Simulation summary

Calculations on Ba<sub>3</sub>ZnO<sub>4</sub> (R-3c) with HSE06 hybrid DFT yield a formation energy per atom of -2.3 eV/atom.
With r2SCAN+rVV10, we obtain for In4SbS8 (F-43m) a formation energy per atom of -0.5 eV/atom.
Calculations on CrRh3 (P-6m2) with r2SCAN meta-GGA yield a formation energy per atom of 0.0 eV/atom.
Calculations on Dy<sub>3</sub>BiO<sub>4</sub>Cl<sub>4</sub> (P4mm) with r2SCAN+rVV10 yield a formation energy per atom of -3.0 eV/atom.
Calculations on FeAl<sub>5</sub> (I4/mcm) with r2SCAN meta-GGA yield a formation energy per atom of -0.1 eV/atom.
With r2SCAN meta-GGA, we obtain for BiSc<sub>3</sub>(BO<sub>3</sub>)<sub>4</sub> (R3) a formation energy per atom of -3.0 eV/atom.
With r2SCAN meta-GGA, we obtain for Ti<sub>5</sub>In<sub>4</sub>Al (P4/mmm) a formation energy per atom of -0.3 eV/atom.
Calculations on TaW4 (I4/m) with r2SCAN meta-GGA yield a formation energy per atom of -0.1 eV/atom.
With r2SCAN+rVV10, we obtain for Sn<sub>5</sub>Se<sub>7</sub> (C2/m) a formation energy per atom of -0.4 eV/atom.
With r2SCAN meta-GGA, we obtain for Gd<sub>2</sub>H<sub>4</sub>S (R-3m) a formation energy per atom of -1.2 eV/atom.
Calculations on LaIrSi<sub>3</sub> (I4mm) with r2SCAN meta-GGA yield a formation energy per atom of -0.9 eV/atom.
Calculations on AgAuZn<sub>2</sub> (Fm-3m) with r2SCAN meta-GGA yield a formation energy per atom of -0.2 eV/atom.